Calculated properties

DFT-PBEsol run on MgNiCo4O8 (F-43m, #216) (remark: doubtful) finished: magnetization M = 0.14 μB per atom
DFT-PBE run on ScFeGe (P-62m), +0.8% uniaxial strain along [0001] finished: magnetization M = 0.61 μB per atom
PBE+U run on Li3BiNi2O6 (C2/m, #12) finished: magnetization M = 0.33 μB per atom
WC run on Ti4CrAlN2 (P-6m2, #187), +1% [0001] uniaxial strain finished: magnetization M = 0.31 μB per atom
DFT-PBE run on Co2Pd11Al5 (C2/m, #12) finished: magnetization M = 0.16 μB per atom
AM05 run on B20 MnSi, +1% [110] uniaxial strain finished: magnetization M = 0.45 μB per atom; vs lab value: unstrained MnSi (P213): saturation moment per atom = 0.2 μB (magnetization measurement)
DFT-r2SCAN run on Ni3Cu2SnO8 (P63mc, #186) finished: magnetization M = 0.14 μB per atom
DFT-PBEsol run on Fe3Pb (Fm-3m, #225) finished: magnetization M = 1.66 μB per atom
DFT-PBE run on MnFePd2 (I-4m2) (remark: not the ground state) finished: magnetization M = 1.89 μB per atom
r²SCAN+rVV10 run on fcc Ni finished: magnetization M = 0.72 μB per atom; vs lab value: saturation moment per atom = 0.606 μB (at absolute zero)
vdW-DF-cx run on Li2FeNiO4 (I-4m2, #119), under biaxial strain of +1.6% in the (110) plane finished: magnetization M = 0.44 μB per atom
DFT-r2SCAN run on Ag5BiMnO6 (P-31c, #163) finished: magnetization M = 0.00 μB per atom
DFT-PBEsol run on HfFe6Ge6 (P6/mmm, #191) finished: magnetization M = 0.81 μB per atom
DFT-r2SCAN run on Fe5Co2Pt2Ni (P4/mmm, #123), -2% [110] uniaxial strain finished: magnetization M = 1.95 μB per atom
optB88-vdW run on MoVS2Se2 (P-6m2, #187) finished: magnetization M = 0.12 μB per atom
DFT-PBE run on γ-TiFeH2 (Cmmm, #65), under biaxial strain of -0.8% in the (001) plane finished: magnetization M = 0.04 μB per atom